DFT results

NbWReS6, sheet by r2SCAN (remark: doubtful) => mh* (harmonic average over directions) 6.471 m_0
InGa3Se2S2 in P3m1, no. 156, biaxially strained by +3% in the (0001) plane by LDA (remark: doubtful: the gap is so narrow that the bands may be inverted) => mh* (harmonic average over directions) 0.111 m_0
SnSiO4 in C2, no. 5, under uniaxial strain of +3% in the [001] direction, other dimensions fixed by PBEsol (remark: doubtful) => mh* (harmonic average over directions) 5.892 m_0
PtTe2 (platinum ditelluride), 2D form, +0.75% uniaxial strain along the shortest lattice vector by PBEsol => mh* (harmonic average over directions) 0.471 m_0, energy difference ΔE with respect to the unstrained lattice 0.481 meV/atom, σ2D (uniaxial, tensile positive) 0.476 N/m
WMoS4 in R3m, +3% biaxial strain in the (0001) plane by GFN1-xTB (tight binding) => mh* (harmonic average over directions) 0.580 m_0, energy difference ΔE with respect to the unstrained lattice 19.51 meV/atom, avg. in-plane stress (+ = tension) 5.840 GPa
orthorhombic lithium indium diselenide, biaxially strained by -3% in the (010) plane by PBEsol => mh* (harmonic average over directions) 0.434 m_0, energy difference ΔE with respect to the unstrained lattice 7.337 meV/atom, avg. in-plane stress (+ = tension) -1.374 GPa
In3B5N8 in Pmm2, no. 25 by LDA (remark: doubtful) => mh* (harmonic average over directions) 0.350 m_0
NaAgTe (sodium silver telluride) in P4/nmm, no. 129 by PBE => mh* (harmonic average over directions) 0.175 m_0, isotropic shear modulus μ (Hill approximation) 11.62 GPa, aggregate Young's modulus Y (VRH) 30.79 GPa, elastic stiffness coefficient c11 56.46 GPa, elastic stiffness coefficient c12 8.67 GPa
SnPt2S6 (tin platinum sulfide) in P-31m, no. 162, biaxially strained by -2% in the (0001) plane by PBE+D3(BJ) (remark: doubtful) => mh* (harmonic average over directions) 0.933 m_0
Ge2SiN4 in Pm, no. 6, uniaxial strain ε = +2% along [010] by PW91 (remark: doubtful) => mh* (harmonic average over directions) 1.225 m_0
La3NbO7 (lanthanum niobium oxide) in Cmcm, no. 63, uniaxial strain ε = -1.5% along [100] by PBE => mh* (harmonic average over directions) 2.372 m_0, energy difference ΔE with respect to the unstrained lattice 1.827 meV/atom, uniaxial stress (+ tensile, − compressive) -2.449 GPa
BVO4 in I-4, no. 82 by vdW-DF (remark: doubtful) => mh* (harmonic average over directions) 2.788 m_0
Sn2SSe in Pmn21, no. 31, biaxially strained by +3% in the (010) plane by rev-vdW-DF2 => mh* (harmonic average over directions) 0.622 m_0, energy difference ΔE with respect to the unstrained lattice 10.50 meV/atom, avg. in-plane stress (+ = tension) 2.030 GPa
Sr2HfTiO6 in P4/mmm by PBEsol (remark: doubtful) => mh* (harmonic average over directions) 1.204 m_0
PbSrTi2O6 in P-6m2 by LAK => mh* (harmonic average over directions) 2.314 m_0
Sc4InN5 (scandium indium nitride) in I4/mmm, no. 139, biaxially strained by +0.75% in the (001) plane by PBE (remark: doubtful: the gap is so narrow that the bands may be inverted) => mh* (harmonic average over directions) 0.374 m_0